First-principles data

Task: estimate the harmonic transition-state theory on r2SCAN+rVV10//rev-vdW-DF2 result for the surface reaction MoOCl₄_ads → MoOCl₃_ads + Cl_ads on Mo(321) with 7.2 × 10¹⁴ cm⁻² of preadsorbed CO (surface cell area 1.11 nm²) (remark: the same calculation in rev-vdW-DF2 missed its lab check on clean surfaces' barriers; the layer rearranges into a higher form than its reference, and a lower one may exist; it may split as it lands; may be too fast, as any rise to the separated fragments isn't counted).
Answer: log10 of the rate constant of the forward reaction in s⁻¹ at 200 °C 8.9, log10 of the rate constant of the forward reaction in s⁻¹ at 300 °C 9.6 and log10 of the rate constant of the forward reaction in s⁻¹ at 400 °C 10.1

Task: estimate the harmonic transition-state theory on rev-vdW-DF2 result for the reaction Ru(EtCp)* + O* → Ru* + cyclo[C(CH2CH3)(O)CHCHCHCH]* on Ru(10-15) (remark: this method missed its lab check on barriers; an adsorbate's ring lies on the surface, and has nearly left its metal; the saddle is only one stage's, and another may be higher; the barrier may be far too high, as the path may not begin at the reactant's lowest pose; DFT didn't follow the whole path).
Answer: log10 of the forward rate constant in site⁻¹ s⁻¹ at 200 °C and unit coverages -15.7, log10 of the forward rate constant in site⁻¹ s⁻¹ at 300 °C and unit coverages -10.7 and log10 of the forward rate constant in site⁻¹ s⁻¹ at 400 °C and unit coverages -7.2